r²SCAN run on Ag2ScS2Cl(0001) slab (space group P-3m1) (remark: may be polar) finished: surface energy per unit area = 1.17 J/m2
r²SCAN run on ScAlO3 (scandium aluminate) (space group Pna21) finished: shear elastic modulus = 85 GPa, E-modulus = 219 GPa [experimental value: ScAlO3 (perovskite, Pnma): shear modulus 140 GPa (isotropic aggregate)]
r²SCAN run on CaBi2O6 (calcium bismuth oxide) (space group Pnma) finished: incompressibility = 113 GPa
r²SCAN run on Hf2Ge2SbTe (space group P4mm) finished: V/N = 21.0 Å^3/atom
r²SCAN run on V5GaC2 (vanadium gallium carbide) (space group Immm), (010) facet finished: work function φ = 3.62 eV
r²SCAN run on Ti3Os5Ge2 (titanium osmium germanide) (space group I4/m), (120) facet finished: surface energy per unit area = 2.66 J/m2
r²SCAN run on TiGe (space group Fm-3m), dilute Ga solute finished: solution enthalpy ΔH_sol of gallium = 0.62 eV, Ga dissolution enthalpy under solute-saturated conditions = 0.71 eV, V(cell with one Ga solute) − V(pristine cell) = 0.1 Å³, excess of the dissolution enthalpy at saturation over its element-referenced value = 0.09 eV
r²SCAN+rVV10 run on Sr6Bi2Te3 (strontium bismuth telluride) (space group C2/m) finished: formation energy from the elements = -1.51 eV atom⁻¹
r²SCAN run on Ta2Te2O11 (space group Pnma), neutral O vacancy, O-rich finished: energy of formation = 2.39 eV
r²SCAN run on WMoB2 (tungsten molybdenum boride) (space group Pmc21) finished: theoretical density = 12.08 g cm⁻³, energy relative to the most stable decomposition products = 37 meV per atom, E_coh = 6.92 eV atom⁻¹, density of states at the Fermi level = 0.46 per eV per atom
a learned potential (on structures that it relaxed and DFT didn't) run on Li3TaO4 (lithium orthotantalate) (space group I-43m), ion: O, by: vacancy, directions: 1 (remark: here with no correction for the supercell's size) finished: activation energy for oxygen migration by the vacancy mechanism along the most favourable path, from a machine-learned interatomic potential = 2.33 eV
RPBE run on ScNiSi (scandium nickel silicide) (space group Pnma), (101) facet finished: ΔE_ads of undissociated N2 at the RPBE level = -0.33 eV
r²SCAN run on intermetallic TaPd2Cu (space group P4/mmm) finished: theoretical density = 12.93 g cm⁻³, energy relative to the most stable decomposition products = 92 meV per atom, E_coh = 5.26 eV atom⁻¹, density of states at the Fermi level = 0.53 per eV per atom
r²SCAN+rVV10 run on MgTaF7 (space group Imma), (112) surface (remark: may be polar) finished: surface energy per unit area = 0.46 J/m2
r²SCAN run on Ba9Sr2Si4O19 (space group I4mm) finished: formation energy from the elements = -3.10 eV atom⁻¹
HSE06 run on LaYO3 (lanthanum yttrium oxide) (space group Pnma) finished: calculated min. direct gap = 3.92 eV, calculated band gap including spin-orbit coupling = 3.91 eV, theoretical density = 6.46 g cm⁻³, energy relative to the most stable decomposition products = 115 meV per atom
r²SCAN+U+rVV10 run on CuReO4 (copper(I) perrhenate) (space group Cmcm), (010) facet finished: surface energy per unit area = 0.33 J/m2
r²SCAN run on TlDy15O23(O2) (space group P1) finished: incompressibility = 149 GPa
an independent-particle absorption spectrum (r²SCAN+rVV10, shifted to HSE06's gap) run on Au2SiS3 (space group P-1), gap: HSE06, wavelength: 589, thickness: 500 finished: calculated offset of the absorption edge above Eg = 0.16 eV, refractive index n (λ = 589 nm) = 2.47, birefringence at 589 nm = 0.142
r²SCAN+U run on Ba15BiCu8W8O48 (space group P1) finished: V/N = 13.6 Å^3/atom
r²SCAN run on intermetallic Ti4Re3Pd(102) slab (space group P4/mmm) finished: surface energy per unit area = 2.99 J/m2
r²SCAN run on Hf3PdSb7 (hafnium palladium antimonide) (space group Pmm2) finished: calculated E_gap = 0.00 eV
r²SCAN+rVV10 run on SrNdCoSi (strontium neodymium cobalt silicide) (space group P4/nmm) finished: V/N = 27.2 Å^3/atom
r²SCAN run on intermetallic PdPt5(130) slab (space group Cmmm) finished: surface energy per unit area = 1.92 J/m2